harmonic transition-state theory on RPBE//rev-vdW-DF2 run on reaction Si(CH3)2(N(C(CH3)(NCH3))(CH3))* → Si(CH3)(N(C(CH3)(NCH3))(CH3))* + CH3* on Ir(111) (remark: only an estimate, as no saddle converged) finished: log10(k1/s⁻¹), forward step, T = 200 °C = 6.3, log10(k1/s⁻¹), forward step, T = 300 °C = 7.4, log10(k1/s⁻¹), forward step, T = 400 °C = 8.1, log10 of the reverse rate coefficient in s⁻¹ per surface site at 300 °C, for unit coverages of the reacting species = 1.7
harmonic transition-state theory on optB88-vdW//rev-vdW-DF2 run on the reaction HCl* → Cl* + H* on Si-terminated PtSi(011) (axes b < a < c) (remark: the same calculation in rev-vdW-DF2 missed its lab check on barriers) finished: log10(k1/s⁻¹), forward step, T = 200 °C = 10.3, log10(k1/s⁻¹), forward step, T = 300 °C = 10.5, log10(k1/s⁻¹), forward step, T = 400 °C = 10.6, log10 of the reverse rate coefficient in s⁻¹ per surface site at 300 °C, for unit coverages of the reacting species = -5.0, log10 of the reactive sticking coefficient at 300 °C = -1.2
harmonic transition-state theory on RPBE//rev-vdW-DF2 run on dissociation of RuO(chd)* into RuO* and chd* on Ru(101̄1), chd: 1,3-cyclohexadiene (remark: the path may rise further; only an estimate, as no saddle converged) finished: log10(k1/s⁻¹), forward step, T = 200 °C = 4.2, log10(k1/s⁻¹), forward step, T = 300 °C = 5.8, log10(k1/s⁻¹), forward step, T = 400 °C = 6.8, log10 of the reverse rate coefficient in s⁻¹ per surface site at 300 °C, for unit coverages of the reacting species = 7.3
harmonic transition-state theory on rev-vdW-DF2 run on the reaction Mo((CH3)3CNH)((CH3)3CN)(NH2)* → Mo((CH3)3CN)(NH2)* + (CH3)3CNH* on Mo/N-terminated β-Mo2N(001) (remark: this method missed its lab check on barriers; the program warned about an electronic state) finished: log10(k1/s⁻¹), forward step, T = 200 °C = 7.1, log10(k1/s⁻¹), forward step, T = 300 °C = 8.2, log10(k1/s⁻¹), forward step, T = 400 °C = 9.0, log10 of the reverse rate coefficient in s⁻¹ per surface site at 300 °C, for unit coverages of the reacting species = 6.6
harmonic transition-state theory on RPBE//rev-vdW-DF2 run on CH₃C(CH)CH* fragmentation step giving CH₃CCH* + CH* on an Mo(110) slab finished: log10(k1/s⁻¹), forward step, T = 200 °C = 9.7, log10(k1/s⁻¹), forward step, T = 300 °C = 10.2, log10(k1/s⁻¹), forward step, T = 400 °C = 10.7, log10 of the reverse rate coefficient in s⁻¹ per surface site at 300 °C, for unit coverages of the reacting species = -0.2
harmonic transition-state theory on RPBE//rev-vdW-DF2 run on formation of Al(CH₃CH(CH₂)CH₃)* and CH₃O* from Al(CH₃CH(CH₂)CH₃)(CH₃O)* on the Al₃Ta(110) surface terminated by aluminum finished: log10(k1/s⁻¹), forward step, T = 200 °C = 3.2, log10(k1/s⁻¹), forward step, T = 300 °C = 4.7, log10(k1/s⁻¹), forward step, T = 400 °C = 5.8, log10 of the reverse rate coefficient in s⁻¹ per surface site at 300 °C, for unit coverages of the reacting species = 9.4
harmonic transition-state theory on rev-vdW-DF2 run on the reaction Hhfac* → hfac* + H* on Cu(111), Hhfac: hexafluoroacetylacetone (enol), hfac: hexafluoroacetylacetonate (remark: this method missed its lab check on barriers) finished: log10(k1/s⁻¹), forward step, T = 200 °C = 6.7, log10(k1/s⁻¹), forward step, T = 300 °C = 7.8, log10(k1/s⁻¹), forward step, T = 400 °C = 8.6, log10 of the reverse rate coefficient in s⁻¹ per surface site at 300 °C, for unit coverages of the reacting species = 6.0, log10 of the reactive sticking coefficient at 300 °C = -5.7
harmonic transition-state theory on rev-vdW-DF2 run on reaction Ti(cyclo[CCHCHCHCH])(Cp)* → Ti(Cp)* + cyclo[CCHCHCHCH]* on Si-terminated C49-TiSi2(021) (axes a < c < b) (remark: this method missed its lab check on barriers; the surface itself rearranges) finished: log10(k1/s⁻¹), forward step, T = 200 °C = 1.3, log10(k1/s⁻¹), forward step, T = 300 °C = 3.4, log10(k1/s⁻¹), forward step, T = 400 °C = 4.8, log10 of the reverse rate coefficient in s⁻¹ per surface site at 300 °C, for unit coverages of the reacting species = 4.2
harmonic transition-state theory on RPBE//rev-vdW-DF2 run on BH₂F(a) → BH₂(a) + F(a) on the Rh(211) facet (remark: only an estimate, as no saddle converged) finished: log10(k1/s⁻¹), forward step, T = 200 °C = -10.6, log10(k1/s⁻¹), forward step, T = 300 °C = -6.5, log10(k1/s⁻¹), forward step, T = 400 °C = -3.5, log10 of the reverse rate coefficient in s⁻¹ per surface site at 300 °C, for unit coverages of the reacting species = -1.3, log10 of the reactive sticking coefficient at 300 °C = -8.9
harmonic transition-state theory on RPBE//rev-vdW-DF2 run on reaction Rh(acac)* → Rh* + acac* on Al/Rh-terminated RhAl(110), acac: acetylacetonate (remark: an earlier saddle may be higher) finished: log10(k1/s⁻¹), forward step, T = 200 °C = 6.3, log10(k1/s⁻¹), forward step, T = 300 °C = 7.6, log10(k1/s⁻¹), forward step, T = 400 °C = 8.5, log10 of the reverse rate coefficient in s⁻¹ per surface site at 300 °C, for unit coverages of the reacting species = 10.5
harmonic transition-state theory on r2SCAN+rVV10//rev-vdW-DF2 run on dissociation of adsorbed AlH(CH₃)Br into adsorbed AlH(CH₃) and an adsorbed Br atom on Al-terminated γ-TiAl(110) (remark: the same calculation in rev-vdW-DF2 missed its lab check on barriers; the slab's lower magnetic state isn't used) finished: log10(k1/s⁻¹), forward step, T = 200 °C = 10.7, log10(k1/s⁻¹), forward step, T = 300 °C = 11.1, log10(k1/s⁻¹), forward step, T = 400 °C = 11.3, log10 of the reverse rate coefficient in s⁻¹ per surface site at 300 °C, for unit coverages of the reacting species = 11.9, log10 of the reactive sticking coefficient at 300 °C = 0.0
harmonic transition-state theory on rev-vdW-DF2 run on the reaction WOCl4* + BH2* → WOCl3* + BH2Cl* on W(110) (remark: this method missed its lab check on barriers; only an estimate, as no saddle converged; further bonds break past the saddle) finished: base-10 logarithm of the per-site forward rate constant in s⁻¹ at 200 °C and unit coverages = 7.3, base-10 logarithm of the per-site forward rate constant in s⁻¹ at 300 °C and unit coverages = 8.2, base-10 logarithm of the per-site forward rate constant in s⁻¹ at 400 °C and unit coverages = 8.9, log10 of the reverse rate coefficient in s⁻¹ per surface site at 300 °C, for unit coverages of the reacting species = 5.7